DFT results

formula & symmetry & system & method & remark & result \\
\hline
non-crystalline SiC hydrogenated to 42 at.% H (cell formula Si$_{40}$C$_{44}$H$_{60}$) & - & reaction Si-C + NH3 → Si-NH2 + H-C of one molecule with one Si-C bond, at one 1.9 Å bond picked as typical, with the attacked Si bonded to 4 C, and the leaving C to 2 H and 2 Si at angles of 106°, 108° and 109° to the bond & PBE0-D3(BJ) on r2SCAN+rVV10 geometries & barely checked against measurements; the glass is a bond-switching model; probably about 0.2 eV too low, to judge by coupled cluster on molecules & transition state energy E$_{TS}$ (referenced to the free gas and pristine glass) 3.61 eV; E$_{TS}$ − E(lowest state of the molecule beside the bond) 3.64 eV \\
Cu3Au-type Ir$_3$Ti & - & r2SCAN structure & LAK + Boltzmann transport with a constant mean free path & the same calculation in r2SCAN missed its lab check & Hall carrier density at 295 K from the absolute value of the average Hall coefficient 3.37 ×10²² cm⁻³; μ$_H$/λ at 295 K (mean free path λ in nm) 2.20 cm² V⁻¹ s⁻¹ \\
Heusler InCu$_2$Sc & Fm-3m & - & PBEsol + Boltzmann transport with electron-phonon scattering & the same calculation in r2SCAN missed its lab check & electron-phonon resistivity ρ$_e$-ph at T = 295 K 14.1 uOhm cm; EMFP at 295 K (ρλ product / phonon-limited resistivity) 9.37 nm \\
an isolated pair of neutral Cs and Tl atoms & - & lowest electronic state found, spin-unrestricted & scalar-relativistic r2SCAN & spin-contaminated, so the true ground state's may differ & number of spin-up minus spin-down electrons with the atoms 0.6 Å apart 0.00 \\
hafnon (hafnium orthosilicate) & - & missing Si atom, charge -2, spin 1, about C2 symmetry & r2SCAN on HSE06 geometries & this charge is never the stable one & combined contribution of all hafnium atoms to the net spin magnetisation -0.02 electrons; combined contribution of all oxygen atoms to the net spin magnetisation 2.00 electrons; combined contribution of all silicon atoms to the net spin magnetisation 0.02 electrons \\
Sc-doped polar orthorhombic HfO$_2$ (Pca2₁) with Sc on 18.8% of cation sites and charge-compensating vacancies on 4.69% of O sites & - & stress-free, one quasi-random Hf26Sc6O61 cell, uniform polarization reversal with the polar and spacer layers swapping roles & HSE06 on r2SCAN+rVV10 geometries & not checked against measurements; the polar phase is strongly distorted; a more distorted form of the stress-free polar phase is lower & ferroelectric switching barrier 45.9 meV per formula unit \\
L10 PtZn & P4/mmm & - & r2SCAN+SOC + Boltzmann transport & the same calculation in r2SCAN missed its lab check & phonon-limited electrical resistivity along a at 673 K 9.41 uOhm cm; c-axis phonon-limited resistivity at 673 K 6.62 uOhm cm; directionally averaged electron-phonon resistivity at 673 K 8.25 uOhm cm \\
TiN(001)–amorphous Al$_2$O$_3$–TiN(001) junction with O added at an areal density of 5.2 nm⁻² & - & added N atom (bonded to 1 N at 1.35 Å, 1 Al at 1.88 Å and 2 Ti at 1.96 to 2.05 Å; 1.0 Å outside the electrode's outer plane) at interstitial N (1.0 Å outside the electrode's outer plane) in a stack & PBEsol ΔSCF on r2SCAN geometries & atoms' shifts narrowly missed their lab check; one small model of the interface; the stack has a lower, rebuilt form; includes a wider rearrangement of the stack; atoms move off their sites & Fermi-level-referenced N 1s binding energy (calibrated with one measured line) 397.70 eV; N 1s XPS peak shift on the binding-energy scale, measured from the mean position inside the defect-free electrode 0.20 eV; N 1s ΔBE (initial-state part, ref. mean BE inside the electrode without the defect) -0.19 eV; final-state contribution to the N 1s core-level shift relative to the mean line inside the electrode without the defect 0.39 eV \\
Al_Co at the Σ11 (113)[1-10] symmetric tilt grain boundary in CaF2-type CoSi$_2$ & - & substituting on the most open Co site, one solute atom per 0.94 nm² & r²SCAN & not checked against measurements & impurity segregation energy with respect to a substitutional lattice site in bulk CoSi$_2$ (negative if bound) -0.74 eV \\
180° domain wall parallel to (21-30) in ZnO (wurtzite, P6_3mc) & - & an IDB* with a kink every 2½ cells, whose step moves those kinks, at +4% biaxial strain across the polar axis & r2SCAN+rVV10 & - & mean bond length d$_{av}$ of Zn away from the domain wall 1.996 Å; average bond length of Zn at the domain wall 1.999 Å; average Zn bond length in the activated state for wall propagation 2.006 Å \\
gas-phase dissociative ionization e⁻ + CpH → Cp + H⁺ + 2 e⁻ & - & parent molecule: cyclopentadiene & B2GP-PLYP-D3(BJ)//ωB97X-D3(BJ) & this method's mean absolute error is over its lab check's limit & 0 K thermochemical limit for the reaction 16.98 eV \\
complexation of aqueous [MoO$_2$(C$_3$H$_3$O$_4$)(OH)(H$_2$O)] by C$_3$H$_4$O$_4$ to form [MoO$_2$(C$_3$H$_3$O$_4$)$_2$(H$_2$O)] with loss of H$_2$O & - & ligand, in any protonation state: malonate & PBE0-D3(BJ)/SMD//B3LYP-D4 with 12 explicit outer waters & not checked against measurements, and ωB97M-V/SMD's mean absolute error on binding constants is 1.8 log units; a species often fell apart among outer waters & decimal logarithm of the equilibrium constant K at 25 °C -1.1 \\
HfN (hafnium mononitride) & Fm-3m & Mo diffusing by the vacancy mechanism, on Hf's site, paired with a vacancy of Hf & r²SCAN & not checked against measurements & binding energy of the solute–vacancy pair (positive values mean binding) 0.10 eV \\
Ga-doped polar orthorhombic HfO$_2$ (Pca2₁) with Ga on 18.8% of cation sites and charge-compensating vacancies on 4.69% of O sites & - & stress-free, one quasi-random Hf26Ga6O61 cell, uniform polarization reversal with oxygen crossing the cation planes, through Pbcm & r2SCAN+rVV10 & this method missed its lab check; real films switch at far lower fields & intrinsic coercive field from the maximum slope of the switching path, forward 15.9 MV/cm; ideal coercive field from the steepest point of the switching energy profile, backward 19.8 MV/cm \\
the reaction Ta(CH3)3Cl2* + Al(CH3)2Cl* → Ta(CH3)3Cl* + Al(CH3)2Cl2* on Al-terminated Al3Ta(110) & - & - & harmonic transition-state theory on r2SCAN+rVV10//rev-vdW-DF2 & the same calculation in rev-vdW-DF2 missed its lab check on barriers; only an estimate, as no saddle converged; further bonds break past the saddle & log₁₀(k_−1/s⁻¹), reverse step, per site with θ = 1 for each reacting adsorbate, T = 300 °C -7.3 \\
H2 adsorbed on Ru(0001) precovered with 9.8 CO per nm² & - & 1.02 nm² cell & rev-vdW-DF2 & - & shortest interfacial H–Ru bond, adsorbate H to surface Ru 1.85 Å; d_H–H of the adsorbed species 0.83 Å \\
amorphous SiO$_2$ with an areal fluorine density of 4.1 atoms/nm² & - & etch step (*O)2SiF2 + HF(g) → (*O)SiF3 + *OH (HF breaking the Si-O back bond), at the Si that starts bonded to F at 1.56, F at 1.58, O at 1.60 and O at 1.61 Å, whose 1.61 Å bond breaks, 1.45 nm² cell & rev-vdW-DF2//r2SCAN+rVV10 & r2SCAN+rVV10 missed its lab check on barriers; one patch of a glass that a learned potential made; one site of one small amorphous model; the surface is metastable, as it has a lower form & E$_{act}$ (adsorbed reactants → TS) 0.93 eV; relative TS energy (separated reactants = 0) 0.70 eV; reverse barrier height 1.00 eV; overall activation energy (maximum energy increase from any state to any subsequent state) 0.93 eV \\
freestanding (011)-oriented ZrO$_2$ thin film 8 cation layers thick, cut from the ferroelectric orthorhombic Pca2_1 phase & - & polar axis c, with 1 × (O²⁻ added on the positive face and O²⁻ taken off on the negative face) per 38 Å² cell & r2SCAN+rVV10 & not checked against measurements; includes the effect of the field from its faces' net charge; it may have no barrier to the lower form; rough, as the bare film leaves this phase; only metastable & reaction energy ΔE$_r$ for placing charges on the bare slab's two surfaces (per pair, exothermic if negative) 1.701 eV \\
monolayer WS$_2$ on monolayer MoS$_2$ in the antiparallel AbA BaB configuration & - & sites lettered from the bottom, anions in capitals, strained to a common lattice, doped by two symmetric gates, carriers at 300 K, atoms held fixed, steps are vacuum above minus below, each extrapolated to the plane midway between the outermost atoms & DFT-LDA & the same calculation in r2SCAN+rVV10 missed its lab check & electrostatic potential step at p = 3×10¹³ cm⁻² 65.5 mV; electrostatic potential step at p = 1×10¹³ cm⁻² 49.9 mV; electrostatic potential step at p = 0.3×10¹³ cm⁻² 43.7 mV; electrostatic potential step without doping 41.0 mV; potential step at an electron density of 0.3×10¹³ cm⁻² 50.5 mV; potential step at an electron density of 1×10¹³ cm⁻² 70.6 mV \\
reaction MoO2Cl2* + Si* → MoO2Cl* + SiCl* on Si-terminated hexagonal MoSi2(10-11) & - & - & harmonic transition-state theory on RPBE//rev-vdW-DF2 & - & log10 of the forward rate constant in site⁻¹ s⁻¹ at 200 °C and unit coverages 1.7; log10 of the forward rate constant in site⁻¹ s⁻¹ at 300 °C and unit coverages 3.7; log10 of the forward rate constant in site⁻¹ s⁻¹ at 400 °C and unit coverages 5.0; log₁₀(k_−1/s⁻¹), reverse step, per site with θ = 1 for each reacting adsorbate, T = 300 °C -0.7 \\
product complex (PC) for the ligand exchange TiF$_4$(g) + Al(CH$_3$)$_3$(g) → Ti(CH$_3$)F$_3$(g) + Al(CH$_3$)$_2$F(g) & - & singlet & ωB97X-D3(BJ) & - & r_Ti–F (bond cleaved in the reaction) 2.03 Å; Mayer bond order of the Ti–F bond broken in the reaction 0.39; r_Al–C (bond cleaved in the reaction) 3.97 Å; Mayer bond order of the Al–C bond broken in the reaction 0.00; d(Ti–C) for the bond formed by the reaction 2.02 Å; Mayer bond order of the Ti–C bond formed in the reaction 1.21 \\
isolated neutral Cs–La diatomic system & - & lowest electronic state found, spin-unrestricted & scalar-relativistic r2SCAN & - & expectation value of S² at a separation of 0.35 Å 1.01; expectation value of S² at a separation of 0.4 Å 0.83; expectation value of S² at a separation of 0.45 Å 2.00; expectation value of S² at a separation of 0.5 Å 0.00; expectation value of S² at a separation of 0.6 Å 0.00; expectation value of S² at a separation of 0.7 Å 1.00 \\
Mo(110) slab with a p(2×1) array of O adatoms in threefold-coordinated hollows (½ monolayer) & - & O atom (in C5MoO5; bonded to C; 3.6 Å above the adsorbate-free surface's top heavy atom; one of 2 alike) of reacted Mo(CO)6 (split into C5MoO5 (on Mo and O) and CO (on Mo)), coverage 0.89 per nm² & RPBE ΔSCF on r2SCAN+rVV10 geometries & its lab check passed, but had no case like this; other products may be lower & O 1s XPS peak position on a Fermi-referenced binding-energy scale calibrated with one measured line 532.64 eV \\
Al & Fm-3m & cleavage through a sheet of Mn on Al sites in the (111) plane, 3.63 Mn per nm² or 1 per 4 primitive cells of the plane, neutral cell, cut between atomic planes 2.30 Å apart, with Mn on the relaxed surface after cleaving & r²SCAN & - & work function (of the face with Mn) 4.11 eV \\